Simulation summary

When the reaction Ru(dmbd)(CO)3 → Ru(dmbd)(CO)2* + CO (Ru(dmbd)(CO)3 = tricarbonyl(2,3-dimethylbutadiene)ruthenium) on amorphous InGaZnO4 with 6.9 OH/nm² (surface cell area 1.16 nm²) is calculated with r2SCAN+rVV10 (remark: one patch of a glass that a learned potential made; the slab has a lower form), the length of the new Ru-O bond in the product is 2.26 Å. When the reaction Ru(acac)3 → Ru(acac)2* + acac* (Ru(acac)3 = tris(acetylacetonato)ruthenium) on amorphous HfO2 with 6.7 OH/nm² (surface cell area 2.39 nm²) is calculated with r2SCAN+rVV10 (remark: one patch of a glass that a learned potential made), the length of the new Ru-O bond in the product is 2.05 Å and the length of the new O-Hf bond in the product is 2.24 Å.